Calculated properties

compound & space group & system & method & remark & result \\
\hline
ordered GaP0.5As0.5 & No. 11 & (010) surface plane, slab thickness = 5.9 Å & r2SCAN & - & surface energy γ 0.91 J m-2 \\
barium zinc titanium selenide (BaZnTiSe4) & No. 125 & (100) surface plane, slab thickness = 4.1 Å & PBEsol & - & electron affinity (EA) 3.64 eV \\
Mo2CrRuN4 & P3m1 & (11-20) surface, 4.2 Å film & LDA & - & density of states within about 0.2 eV of the Fermi energy 0.631 states/eV per atom \\
InAl2PSb2 & No. 156 & - & PET-MAD-S 1.6 (machine-learned potential) & - & cell volume per atom 28.0 Å³ per atom \\
strontium copper oxide (SrCu2O2) & No. 141 & Te at the Cu position (TeCu), 1 of 12 replaced & GAM & doubtful & total magnetization of the cell 0.270 μ_B; max. atomic spin moment m_s 0.062 μ_B \\
IrCo7Ni2 intermetallic & No. 12 & - & PBEsol+SOC & - & density of states within about 0.2 eV of the Fermi energy 1.245 states/eV per atom; max. atomic spin moment m_s 1.720 μ_B; largest absolute orbital contribution to an atom's magnetic moment 0.084 μ_B \\
TaIr2Cu intermetallic & No. 139 & (100) surface plane, slab thickness = 5.9 Å & rev-vdW-DF2 & - & theoretical energy band gap 0.00 eV \\
IrAsTe & No. 14 & neutral Ir interstitial (Ir_{i}), 24-atom supercell, elemental reference states & HSE06 & doubtful: it includes the strain energy of another functional's geometry & formation enthalpy 3.30 eV \\
Ge2Si & No. 157 & Mn at the Si position (MnSi), 1 of 12 replaced & MS2 & - & max. atomic spin moment m_s 3.475 μ_B \\
PdAu3Sn6 intermetallic & No. 156 & - & r2SCAN & - & E_form -0.17 eV atom⁻¹ \\
Ga5BAs6 & No. 8 & neutral As-site vacancy (VAs) (site 3 of 6), 72 atoms per supercell & r2SCAN & - & maximum displacement of a host atom from its unrelaxed position 0.757 Å \\
zinc-blende magnesium telluride & - & P at the Mg position (PMg), 1 of 16 replaced & PBEsol & - & total magnetization of the cell 1 μ_B; max. atomic spin moment m_s 0.433 μ_B \\
ordered Rb0.4Na0.6Br & No. 12 & (010) surface plane, slab thickness = 8.9 Å & HSE06 & - & theoretical energy band gap 4.60 eV \\
AgSbTe2 & Fd-3m & Cl substituting for Te, 6.25% Cl & SOGGA & - & theoretical gap between the highest occupied and lowest unoccupied levels 0.000 eV \\
rubidium tin chloride (RbSn2Cl5) & No. 140 & Ga at the Sn position (GaSn), 25% Ga doping & r²SCANh & doubtful & theoretical widest band gap in the vicinity of the Fermi level 1.939 eV \\
MgSc2In intermetallic & No. 47 & - & PET-OMat-S (machine-learned potential) & - & lowest zone-center optical phonon frequency (negative if imaginary) 117.8 1/cm \\